| formula | space group | case | theory | result |
|---|---|---|---|---|
| RhPd₂Sn | P4/mmm | - | HSEsol | volume 15.1 Å³ per atom |
| Hf3Si2 | P4/mbm | -2% biaxial strain in the (110) plane | MACE-MPA-0 (machine-learned potential) | lowest optical phonon at the zone centre (negative if imaginary) 86.16 cm⁻¹ |
| Sr₄Sb₂O | I4mm | +2.4% (001) biaxial strain, out-of-plane dimension fixed | DFT (r2SCAN) | energy relative to the unstrained cell 11.68 meV/atom; mean in-plane stress, positive in tension 2.394 GPa |
| ordered Sc₀.₇₅Al₀.₂₅N | Pm3̄m | - | hybrid DFT (HSE06) | calculated band gap 1.45 eV |